Within SevenNet-l3i5 (machine-learned potential), SrMnGa3 [Pm-3m] is found to have a G_Hill of 22.95 GPa, a Hill-averaged Young's modulus of 61.87 GPa, a Voigt-Reuss-Hill Poisson ratio ν_VRH of 0.348, a vL (polycrystal) of 4.258 km s⁻¹, a shear sound speed (polycrystalline) of 2.056 km s⁻¹ and an elastic-constant Debye temperature TD of 247.4 K.

Within optB88-vdW, C3H5Br5NNb [Pna2_1, #33] (on the lattice of C3H5Cl5NNb) is found to have a calculated smallest valence-to-conduction band gap at the same k-point of 1.696 eV.

Within DD-r2SCANH, Zr4N2O5 [I4cm] is found to have a calculated band gap of 3.98 eV.

Al2 Co2 Ga2 Mn1 [P4mm, #99] was studied in LDA (VWN), where its D(E) averaged from about 0.4 eV below to about 0.4 eV above EF equals 0.659 states/eV per atom, its DOS spin polarization near EF equals -31.38 % and its largest local magnetic moment (spin contribution) equals 1.424 Bohr magnetons.